Si vacancy near the SiO2/Si0.75Ge0.25(110) interface (Si0.75Ge0.25 strained to Si), depth in Si0.75Ge0.25 = 6.5 Å relative to interface 2, first-shell neighbours 2×Ge, 2×Si / hybrid DFT (HSE06) (remark: one site in one model; this method missed its lab check) / trap energy E_T − E_v in Si0.75Ge0.25 band-edge reference, vertical transition 0 → -1 0.80 eV / reorganisation energy released in charge state -1 after vertical charge transition from 0 0.21 eV / trap energy E_T − E_v in Si0.75Ge0.25 band-edge reference, vertical transition -1 → 0 0.37 eV / reorganisation energy released in charge state 0 after vertical charge transition from -1 0.23 eV / mass-weighted distortion ΔQ (0/-1) 4.1 amu^½ Å
Cu on Si's site near the interface of pseudomorphic Si0.75Ge0.25 on Si(001), interface 1, 2.0 Å into Si0.75Ge0.25, 4×Si coordination / hybrid DFT (HSE06) (remark: one site in one model; one charge is only metastable) / trap energy E_T − E_v in Si0.75Ge0.25 band-edge reference, vertical transition +1 → 0 0.04 eV / reorganisation energy released in charge state 0 after vertical charge transition from +1 0.10 eV / mass-weighted distortion ΔQ (+1/0) 1.7 amu^½ Å